Simulation summary

Compound  Space group  System  Functional  Result
Cu3GeTe4  I-42m  -  r2SCAN+rVV10  density 6.23 g/cm³; energy above competing phases -9 meV/atom; cohesive energy 3.43 eV/atom; states at Fermi level 0.41 per eV per atom
Hg3Cd8TcTe12  P1  -  r2SCAN+rVV10  density 6.27 g/cm³; energy above competing phases 100 meV/atom; cohesive energy 2.37 eV/atom
Hf32BC16N15  R-3m  non-spin-polarized  r2SCAN  density 13.10 g/cm³; cohesive energy 7.83 eV/atom; states at Fermi level 0.166 per eV per atom
WSi15C16  I-43m  -  r2SCANh  density 3.93 g/cm³; energy above competing phases 134 meV/atom
Sc31ZrAg32  Im-3m  -  r2SCAN  density 6.42 g/cm³; energy above competing phases 8 meV/atom; cohesive energy 3.73 eV/atom; states at Fermi level 0.68 per eV per atom
ZnFeCrO4  Imma  -  r2SCAN+rVV10  density 5.41 g/cm³; energy above competing phases 15 meV/atom; cohesive energy 5.10 eV/atom
LaMg3Rh  P2_1/m  -  r2SCAN  density 4.48 g/cm³; energy above competing phases 24 meV/atom; cohesive energy 3.27 eV/atom; states at Fermi level 0.45 per eV per atom
Zn3BeSe4  I-42m  -  r2SCAN+rVV10  density 5.16 g/cm³; cohesive energy 3.32 eV/atom